Simulation summary

With DFT-PBEsol, we obtain for Al at the Σ11(332)[1-10] STGB in bcc Mo (1.07 solutes per nm² of boundary) (remark: the same calculation in r2SCAN missed its lab check) an impurity segregation energy at its preferred segregation site, relative to its preferred site in bulk molybdenum (negative if bound) of -0.07 eV.